Computed values

BaBe(CO3)2 (C2) by HSE → modulus of elasticity (HSE06) 49 GPa, shear modulus of elasticity 19 GPa, bulk modulus B 37 GPa, modulus of rigidity for the most compliant shear plane and direction 4.1 GPa, linear-to-volume compressibility ratio β_min/βV -15.9 %
Al₆WO₁₂ (R32) by HSE → modulus of elasticity (HSE06) 415 GPa, G_HSE06 168 GPa, bulk modulus B 260 GPa
BiUO₄ (R3̄m) by HSE → modulus of elasticity (HSE06) 135 GPa, G_HSE06 49 GPa, bulk modulus calculated with the HSE06 hybrid functional 193 GPa, acoustic impedance Z 52.1 MRayl
CsRaLaMoO₆ (F4̄3m) by HSE → modulus of elasticity (HSE06) 77 GPa, G_HSE06 28 GPa, bulk modulus B 105 GPa